{"formula": "V2TiHfSe8", "sg": "C2/m, No. 12", "case": "atomically thin sheet, number of layers: 1", "xc": "HSE06+D3(BJ)", "largest atomic spin magnetic moment [μB]": 1.656}
{"formula": "ZnMnF4(010)", "sg": "P21/c, No. 14", "case": "thickness t = 4.8 Å", "xc": "PBEsol+SOC", "remark": "not the ground state", "largest atomic spin magnetic moment [μB]": 4.527, "highest atom-resolved orbital moment mL in absolute value [μB]": 0.000}
{"formula": "VZnO3", "sg": "Cmcm, No. 63", "xc": "PBEsol+SOC", "largest atomic spin magnetic moment [μB]": 0.994, "highest atom-resolved orbital moment mL in absolute value [μB]": 0.024}
{"formula": "VCs2F4(001)", "sg": "I4/mmm, No. 139", "case": "thickness t = 21.9 Å", "xc": "vdW-DF2", "remark": "not the ground state; doubtful: the k-mesh, or the interpolation on it, may be too coarse", "largest atomic spin magnetic moment [μB]": 2.644}
{"formula": "Ti3VO8", "sg": "Immm", "case": "(010) surface, 9.7 Å film", "xc": "rMS-RPBEl", "largest atomic spin magnetic moment [μB]": 0.973}
{"formula": "NiF4 (nickel tetrafluoride)", "sg": "P-1, No. 2", "xc": "LDA", "largest atomic spin magnetic moment [μB]": 1.656}
{"formula": "MnRb2I6", "sg": "Fm-3m, No. 225", "xc": "r2SCAN", "largest atomic spin magnetic moment [μB]": 3.696}
{"formula": "GaAu2Mn", "sg": "Fm-3m, No. 225", "xc": "PBEsol", "largest atomic spin magnetic moment [μB]": 3.853}
{"formula": "V2CaO5", "sg": "Pmmn, No. 59", "xc": "LDA+U", "remark": "not the ground state", "largest atomic spin magnetic moment [μB]": 1.000}
{"formula": "VCa2O4(010)", "sg": "Pbam, No. 55", "case": "thickness t = 13.7 Å", "xc": "TASK", "largest atomic spin magnetic moment [μB]": 1.137}
{"formula": "VZrI6", "sg": "P-31m, No. 162", "xc": "LDA", "remark": "not the ground state; doubtful: the moment doesn't fit the electron count, so bands are partly filled on this k-mesh", "largest atomic spin magnetic moment [μB]": 2.210}
{"formula": "Sn3F8", "sg": "P21/c", "case": "As substituting for Sn (6-fold site), 1 in 12", "xc": "LDA", "remark": "doubtful: differences from other cells or methods may come from unequal k-meshes, smearings or other settings", "largest atomic spin magnetic moment [μB]": 0.286}